First-principles data

1. reaction Ru(cymene)(chd)* → Ru(cymene)* + chd* on Ru(10-15) precovered with 11.8 H per nm², 1.69 nm² cell, chd: 1,3-cyclohexadiene, cymene: p-cymene: harmonic transition-state theory on RPBE//rev-vdW-DF2 (remark: an adsorbate's ring lies on the surface, and has nearly left its metal; an adsorbed state may be short-lived; it may split as it lands; the barrier may be far too high, as the path may not begin at the reactant's lowest pose; may be too fast, as any rise to the separated fragments isn't counted; the reactant is unbound in this method, so this means little) 200 °C forward rate constant, log10(k/s⁻¹) 11.5, 300 °C forward rate constant, log10(k/s⁻¹) 11.8, 400 °C forward rate constant, log10(k/s⁻¹) 12.1
2. Si$_2$H$_6$* dissociation to 2 SiH$_3$* on Rh(211) pre-covered with 5.6 Cl atoms/nm², cell cross-section 1.07 nm^2: harmonic transition-state theory on RPBE//rev-vdW-DF2 (remark: an adsorbed state may be short-lived; only a state on top of the layer, and a chemisorbed one may have been missed; it may split as it lands; the path may rise further; only an estimate, as no saddle converged; the reactant is unbound in this method, so this means little) 200 °C forward rate constant, log10(k/s⁻¹) 6.1, 300 °C forward rate constant, log10(k/s⁻¹) 6.9, 400 °C forward rate constant, log10(k/s⁻¹) 7.5
3. CH$_3$OH* → CH$_2$OH* + H* on acac-precovered Mo(321) (1.8 acac/nm²), 1.67 nm² cell, acac: acetylacetonate: harmonic transition-state theory on RPBE//rev-vdW-DF2 (remark: the layer has a lower arrangement that the search missed) 200 °C forward rate constant, log10(k/s⁻¹) 3.9, 300 °C forward rate constant, log10(k/s⁻¹) 5.4, 400 °C forward rate constant, log10(k/s⁻¹) 6.5, log10 of the reverse rate constant in s⁻¹ at 300 °C, per site at unit coverages 4.6
4. SiCl$_4$(ads) → SiCl$_3$(ads) + Cl(ads) on Mo$_3$Si(110) (Si termination, C precoverage 8.9 nm⁻²), cell cross-section 1.35 nm^2: harmonic transition-state theory on rev-vdW-DF2 (remark: this method missed its lab check on clean surfaces' barriers; the surface itself rearranges; may include a further rebuilding of the surface; a lower path may have been missed) 200 °C forward rate constant, log10(k/s⁻¹) 6.8, 300 °C forward rate constant, log10(k/s⁻¹) 7.7, 400 °C forward rate constant, log10(k/s⁻¹) 8.4, log10 of the probability of reaction per impinging gas molecule at 300 °C, provided the layer does not block it -4.5